Computed values

compound	space group	case	theory	result
rhombohedral GeCl3	R-3, No. 148	-	PET-OMAD-S+D3(BJ) (machine-learned potential)	volume 28 Å³/atom
tetragonal Mg3IrAu2	P4/mmm, No. 123	-	PBEsol	B_0 109 GPa
orthorhombic Si2Te	Cmcm, No. 63	-	HSE06	N(E) within ~0.2 eV of E_F 0.026 states/eV per atom
InAl3P2Sb2	P-4m2	on the lattice of InGa3P2Sb2	PBEsol	frequency of the lowest Γ-point optical mode (negative values denote imaginary frequencies) 52.88 cm-1
tetragonal Al2BP2As	I-4m2, No. 119	-1% strain applied along the [100] axis	r2SCAN	frequency of the lowest Γ-point optical mode (negative values denote imaginary frequencies) 106.3 cm-1; directionally averaged lattice thermal conductivity κ_L at 300 K 31.84 W/m-K; lattice thermal conductivity κ_⊥ (normal to c) at 300 K 37.11 W/m-K; average κ_L at 300 K (isotopically pure) 32.01 W/m-K
monoclinic MgZn3Se3Te	Cm, No. 8	-	HSE06	computed E_g 2.0 eV
monoclinic Ta9Sn2Pb	C2/m, No. 12	-	r2SCAN	N(E) within ~0.4 eV of E_F 0.666 states/eV per atom; G_Hill 49.22 GPa; aggregate Young's modulus Y (VRH) 135.7 GPa; largest normal-mode wavenumber at the simulation cell's Brillouin-zone center 210.7 cm-1; VRH Poisson's ratio 0.379; longitudinal acoustic velocity (polycrystalline average) 4.051 km s⁻¹
LiBiS2	R-3m	-	PET-OMAD-S (machine-learned potential)	volume 27 Å³/atom